{"compound": "tetragonal Cu2CdZrSe4", "space_group": "I-42m", "method": "SevenNet-l3i5 (machine-learned potential)", "lowest zone-center optical phonon frequency (negative if imaginary) [cm⁻¹]": 33.91}
{"compound": "tetragonal Fe2Pt3Co3", "space_group": "P4mm", "method": "SevenNet-l3i5 (machine-learned potential)", "lowest zone-center optical phonon frequency (negative if imaginary) [cm⁻¹]": 77.39}
{"compound": "orthorhombic titanium orthosilicate", "space_group": "Cmmm", "system": "+0.8% biaxial strain in the (010) plane", "method": "GGA-PBE", "lowest zone-center optical phonon frequency (negative if imaginary) [cm⁻¹]": -96.94}
{"compound": "KNa2AgO2", "space_group": "I4mm", "method": "MACE-MPA-0+D3(BJ) (machine-learned potential)", "lowest zone-center optical phonon frequency (negative if imaginary) [cm⁻¹]": 94.97}
{"compound": "tetragonal Zr2NbMo2C5", "space_group": "I4/mmm", "method": "PET-MAD-S 1.6 (machine-learned potential)", "lowest zone-center optical phonon frequency (negative if imaginary) [cm⁻¹]": -47.13}
{"compound": "orthorhombic TiNb2N3", "space_group": "Immm", "method": "MACE-MPA-0 (machine-learned potential)", "lowest zone-center optical phonon frequency (negative if imaginary) [cm⁻¹]": 39.72}
{"compound": "hcp indium", "method": "vdW-DF", "lowest zone-center optical phonon frequency (negative if imaginary) [cm⁻¹]": 32.80}
{"compound": "tetragonal KLaHf2S6", "space_group": "P4/mmm", "method": "GGA-PBEsol", "lowest zone-center optical phonon frequency (negative if imaginary) [cm⁻¹]": -100.8}
{"compound": "rhombohedral ordered ZnTe0.25Se0.75", "space_group": "R3m", "method": "Stillinger-Weber (force field)", "lowest zone-center optical phonon frequency (negative if imaginary) [cm⁻¹]": 48.75}
{"compound": "trigonal ordered AlSe0.75S0.25", "space_group": "P3m1", "system": "-3% biaxial strain in the (0001) plane", "method": "PBE+D3(BJ)", "lowest zone-center optical phonon frequency (negative if imaginary) [cm⁻¹]": 21.93, "average electronic part of the relative permittivity": 6.891}
{"compound": "In2AlNAs2", "space_group": "I-4m2", "method": "PET-MAD-S 1.6 (machine-learned potential)", "lowest zone-center optical phonon frequency (negative if imaginary) [cm⁻¹]": 69.05}
{"compound": "copper(II) selenide", "system": "freestanding sheet, on the lattice of FeSe", "method": "GGA-PBEsol", "lowest zone-center optical phonon frequency (negative if imaginary) [cm⁻¹]": 118.8}
{"compound": "Pt2AgZn", "space_group": "Pmmm", "system": "-1% biaxial strain in the (100) plane", "method": "GGA-PBEsol", "lowest zone-center optical phonon frequency (negative if imaginary) [cm⁻¹]": 79.42}
{"compound": "cubic gallium arsenide", "system": "-2% biaxial strain in the (001) plane", "method": "GGA-PBE", "lowest zone-center optical phonon frequency (negative if imaginary) [cm⁻¹]": 263.9}
{"compound": "Mo3ReS8", "space_group": "Pmm2", "method": "GFN1-xTB (tight binding)", "remark": "doubtful: it relaxed to a cell whose proportions differ from the given one's by over 8%", "lowest zone-center optical phonon frequency (negative if imaginary) [cm⁻¹]": 18.11}
{"compound": "cubic Li2AuGa", "space_group": "F-43m", "method": "GGA-PBEsol", "lowest zone-center optical phonon frequency (negative if imaginary) [cm⁻¹]": 133.8}
{"compound": "Mg3Ag2Se4", "space_group": "P-43m", "method": "LAK", "lowest zone-center optical phonon frequency (negative if imaginary) [cm⁻¹]": -48.53}
{"compound": "orthorhombic SbNbO4", "space_group": "Cmmm", "system": "at 12 GPa", "method": "PET-OMat-S (machine-learned potential)", "lowest zone-center optical phonon frequency (negative if imaginary) [cm⁻¹]": -136.1}
{"compound": "rhombohedral Mn3Fe3O8", "space_group": "R-3m", "method": "MACE-MPA-0 (machine-learned potential)", "remark": "not the ground state", "lowest zone-center optical phonon frequency (negative if imaginary) [cm⁻¹]": -211.0}
{"compound": "Cd2SeTe", "space_group": "R3m", "method": "LDA", "lowest zone-center optical phonon frequency (negative if imaginary) [cm⁻¹]": 30.17}
{"compound": "trigonal Hg3STe2", "space_group": "P3m1", "system": "+1.5% uniaxial strain along [0001]", "method": "Stillinger-Weber (force field)", "lowest zone-center optical phonon frequency (negative if imaginary) [cm⁻¹]": 32.81}
{"compound": "FePt2Co", "space_group": "P4/mmm", "method": "r²SCAN", "lowest zone-center optical phonon frequency (negative if imaginary) [cm⁻¹]": 89.19}
{"compound": "hexagonal InAlO3", "space_group": "P63/mmc", "method": "PET-OMat-S (machine-learned potential)", "lowest zone-center optical phonon frequency (negative if imaginary) [cm⁻¹]": 91.29}
{"compound": "tetragonal ordered Hf0.5Zr0.5O2", "space_group": "P-4m2", "system": "+4.5% shear strain between [001] and [110]", "method": "MACE-MPA-0+D3(BJ) (machine-learned potential)", "lowest zone-center optical phonon frequency (negative if imaginary) [cm⁻¹]": 84.46}
{"compound": "tetragonal Sr2SnTiO6", "space_group": "I4/m", "method": "GGA-PBEsol", "lowest zone-center optical phonon frequency (negative if imaginary) [cm⁻¹]": -37.80}
{"compound": "TaMo", "space_group": "Pm-3m", "system": "+1.8% shear strain between [001] and [110]", "method": "EAM (force field)", "lowest zone-center optical phonon frequency (negative if imaginary) [cm⁻¹]": 167.3}
{"compound": "orthorhombic HfTiGe2O8", "space_group": "Immm", "method": "r²SCAN", "lowest zone-center optical phonon frequency (negative if imaginary) [cm⁻¹]": 79.98}
{"compound": "cubic cesium auride", "space_group": "Pm-3m", "system": "-2.25% uniaxial strain along [111]", "method": "LDA", "lowest zone-center optical phonon frequency (negative if imaginary) [cm⁻¹]": 67.11}
{"compound": "rhombohedral Pd5Ge2", "space_group": "R-3m", "method": "MACE-MPA-0 (machine-learned potential)", "lowest zone-center optical phonon frequency (negative if imaginary) [cm⁻¹]": 70.55}
{"compound": "rhombohedral CuLaC2O6", "space_group": "R-3", "method": "SevenNet-0 (machine-learned potential)", "lowest zone-center optical phonon frequency (negative if imaginary) [cm⁻¹]": -29.02}
{"compound": "orthorhombic WHfO4", "space_group": "Cmmm", "method": "MACE-MPA-0 (machine-learned potential)", "remark": "doubtful: it relaxed to a cell whose proportions differ from the given one's by over 8%", "lowest zone-center optical phonon frequency (negative if imaginary) [cm⁻¹]": -186.0}
{"compound": "Cd2ZnS2Se", "space_group": "P3m1", "system": "+3.6% uniaxial strain along [11-20]", "method": "GGA-PBE", "lowest zone-center optical phonon frequency (negative if imaginary) [cm⁻¹]": 37.67}